DFT results

A Nb–C defect pair ($\mathrm{Nb_{Hf}}$–$\mathrm{C_{O}}$) in monoclinic HfO$_2$ (charge 0, spin 1/2, on the O site with 4 Hf at a mean 2.20 Å, about C1 symmetry, nucleus: O with 3 Hf at 2.14 to 2.24 Å and 1 Nb at 2.23 Å, 2.53 Å from the atom with the most spin) was studied in PBEsol on HSE06 geometries (remark: this charge is never the stable one), where its isotropic part of the ¹⁷O hyperfine tensor equals -22.8 MHz, its anisotropic ¹⁷O hyperfine coupling constant b (A∥ = a + 2b) equals -11.5 MHz, its ¹⁷O quadrupole coupling constant equals -1.71 MHz and its site spin magnetisation (Voronoi-cell integration) equals 0.074 electrons.

A H–H defect pair ($\mathrm{H_{i}}$–$\mathrm{H_{i}}$) in θ-Al$_2$O$_3$ (charge -1, spin 1/2, about C1 symmetry, nucleus: O with 1 H at 1.50 Å and 3 Al at 1.84 to 1.92 Å, 1.5 Å from the atom with the most spin) was studied in hybrid DFT (HSE06) (remark: this charge is never the stable one), where its isotropic part of the ¹⁷O hyperfine tensor equals -136 MHz, its anisotropic ¹⁷O hyperfine coupling constant b (A∥ = a + 2b) equals -36.9 MHz, its ¹⁷O quadrupole coupling constant equals -0.97 MHz, its asymmetry parameter η equals 0.84, its site spin magnetisation (Voronoi-cell integration) equals 0.222 electrons and its net s-electron spin within the atom's projector augmented-wave sphere equals 0.016 electrons.

Sr on Zr's site next to a vacancy of O in monoclinic ZrO2 (P21/c) (charge -1, spin 1/2, on the O site with 3 Zr at a mean 2.09 Å, about C1 symmetry, nucleus: O with 4 Zr at 2.17 to 2.33 Å, 2.18 Å from the atom with the most spin) was studied in r2SCAN on HSE06 geometries (remark: in a test radical the isotropic part was over 25% off the all-electron value), where its isotropic part of the ¹⁷O hyperfine tensor equals -15.1 MHz and its anisotropic ¹⁷O hyperfine coupling constant b (A∥ = a + 2b) equals -4.94 MHz.